Calculated properties

Crystal; Symmetry; Theory; DOS at the Fermi level [per eV per atom]
V2ZnAl; P4/mmm, tetragonal; r²SCAN; 0.33
Ca2IrCuAl; Imm2, orthorhombic; r²SCAN; 0.43
La8CoRh2Au; P2/m, monoclinic; r²SCAN; 0.78
La8Bi4SbTe3; R-3m, rhombohedral; r2SCAN+rVV10; 0.43
LaMgAu2Ga; I-4m2, tetragonal; r²SCAN; 0.60
TlNiTc2O8; C2/m, monoclinic; r2SCAN+U; 0.33
ScHf2Zr4; R-3m, rhombohedral; r²SCAN; 0.89
VMoAs4; Cm, monoclinic; r²SCAN; 0.27
NbRhPt4; Cmmm; r²SCAN; 0.84
Sr5Al2Sn7; C2/m, monoclinic; r²SCAN; 0.32
Rh6GeB3; P21/m; r²SCAN; 0.61
Y4TeS2; R-3m, rhombohedral; r2SCAN+rVV10; 0.33
Sc5Ir4Zn; P4/mmm, tetragonal; r²SCAN; 0.21
Cu3Co4O12; Im-3, cubic; r2SCAN+U; 0.57
Ba3SnO; Imma, orthorhombic; r2SCAN+rVV10; 0.021
Zr2Re; P42/mnm, tetragonal; r²SCAN; 0.92